We ran PBEsol on orthorhombic Co2PdS4 in Imma and found that its ρ is 5.64 g/cm3, its decomposition energy (negative if stable) is 54 meV atom⁻¹ and its density of states at the Fermi level is 0.51 per eV per atom.

When VO2 in Pca21 (transition: Curie) is calculated with r²SCAN+U linear response, the spin stiffness D from linear-response theory is 354 meV Å².